First-principles data

With r²SCAN, we obtain for a B dopant on a Hf site (BHf) in baddeleyite-type HfO2 (q = -1, off-site relaxation to a geometry resembling B_i + neighboring vacancy) a distance from B to Hf (the nearest Hf among the neighbors of B and of its starting site) of 2.54 Å, a stretching force constant between B and Hf (the nearest Hf among the neighbors of B and of its starting site) of 7.8 eV/Å², a distance from B to O (the 4th nearest O among the neighbors of B and of its starting site) of 3.09 Å, a stretching force constant between B and O (the 4th nearest O among the neighbors of B and of its starting site) of -0.9 eV/Å², a distance from B to O (the 5th nearest O among the neighbors of B and of its starting site) of 3.21 Å and a stretching force constant between B and O (the 5th nearest O among the neighbors of B and of its starting site) of -0.9 eV/Å².